r²SCAN predicts that V2Sc2GeSi (space group #99) has a cell length a of 3.739 Å and a c-axis lattice parameter of 7.208 Å.
HSE06 predicts that Zn substituting for Al in SrNi3Al2 (space group P6/mmm) (1 in 12) has a substitutional energy of 0.7 eV.
PBEsol gives the L12 Fe3Ge (311) surface (4.3 Å thin film) (remark: doubtful: the cells may differ in a second way, such as a distortion that only some of them made, so their differences needn't come from the stated change) a WF of 4.6 eV.
HSE06 gives Ga3PtSr3Ge2 (space group #157) an electronic density of states near the Fermi level (within about 0.4 eV) of 0.329 states/eV per atom.